First-principles data

Crystal  Symmetry  Case  Theory  Shortest bond length of Nb at the dislocation core [angstrom]  Löwdin Q(Nb), core site [e]  Distance r from the core center, most stable site [angstrom]  Excess Voronoi volume of its most stable site in the clean dislocation core [%]
Mo (molybdenum)  Im-3m, #229  Mo-site Nb impurity at the mixed dislocation (b = 1/2⟨111⟩, character angle 71°), b = 1/2⟨111⟩, line direction ⟨111⟩, slip plane (110), defect spacing of 8.1 Å along the line  PBEsol  2.71  0.09  2.4  12.4